## reaction Ru(dmpd)2* + O* → Ru(CH3C(CH2)CC(CH2)CH3)(dmpd)* + OH* on Ru(10-11), dmpd: 2,4-dimethylpentadienyl
rev-vdW-DF2 results
carbon-hydrogen distance in the activated complex (bond being broken): 1.56 Å
H–O distance in the transition state, forming bond: 1.19 Å
modulus of the imaginary harmonic frequency of the transition structure on a rigid slab: 1171 cm^-1
net Bader charge on the adsorbate in the activated complex: -0.95 e
zero-point energy correction to the forward activation energy: -0.17 eV

## CHOH(ads) → COH(ads) + H(ads) on the Ir(100) surface
rev-vdW-DF2 results
carbon-hydrogen distance in the activated complex (bond being broken): 1.23 Å
modulus of the imaginary harmonic frequency of the transition structure on a rigid slab: 268 cm^-1
net Bader charge on the adsorbate in the activated complex: -0.07 e
zero-point energy correction to the forward activation energy: -0.09 eV